We ran HSE06+D3 on orthorhombic C5H3I2N (space group Fmm2) (under an applied pressure of 1 GPa) and found that its calculated band gap is 3.91 eV.
We ran r2SCAN meta-GGA on Hf3TaFe4 (space group P4/mmm) and found that its calculated band gap is 0.00 eV.
When LaRuZn4 (space group F-43m) is calculated with HISS+SOC, the calculated band gap is 0.00 eV.
We ran HSE06 hybrid DFT on orthorhombic Ti2ZrSr3O9 (space group Cmmm) (under an applied pressure of 6 GPa) and found that its calculated band gap is 3.70 eV.
When tetragonal MgCa2Si2Se7 (space group P-421m) is calculated with vdW-DF2, the calculated band gap is 2.17 eV.
We ran PBEsol+D3(BJ) on hexagonal Ba9Te2SeC9 (space group P-62m) and found that its calculated band gap is 0.69 eV.
We ran MN15 on triclinic SrAs2Se3S (space group P1) (P1 site ordering, fraction of unlike pairs = 41%) and found that its calculated band gap is 3.20 eV.
We ran r2SCAN meta-GGA on monoclinic AlK3P2 (space group C2/c) and found that its calculated band gap is 1.43 eV.
When Ba2GaVO6 (space group Fm-3m) is calculated with HSE06 hybrid DFT, the calculated band gap is 2.94 eV.
When orthorhombic Al5Zn (space group Cmmm) (lattice fixed to that of ZnGa5) is calculated with r2SCAN meta-GGA, the calculated band gap is 0.00 eV.
When monoclinic Cu2SiSeS2 (space group Cc) is calculated with DFT (PBEsol), the calculated band gap is 0.78 eV.
We ran HSE06@PBE on tetragonal Li2CN2 (dilithium cyanamide) (space group I4/mmm) (-0.5% isotropic strain within the (001) plane) and found that its calculated band gap is 4.85 eV.
When triclinic HgGe2O5 (space group P-1) is calculated with DFT (PBEsol), the calculated band gap is 0.98 eV.
We ran r2SCAN0 on Hf2SnGeO8 (space group Pmmm) and found that its calculated band gap is 4.85 eV.
When trigonal ZnCd3S3Te (space group P3m1) (under an applied pressure of 1 GPa) is calculated with HSE06 hybrid DFT, the calculated band gap is 0.64 eV.
When B19 WIr (space group Pmma) (+1.12% shear strain between [001] and [100]) is calculated with HISS, the calculated band gap is 0.00 eV.